Simulation summary

crystal	symmetry	case	method	energy difference ΔE with respect to the R3 arrangement having 54% dissimilar-atom pairs [meV/atom]
Sc2InAlO6	R3	R3 order with 100% unlike pairs	PBE	9.415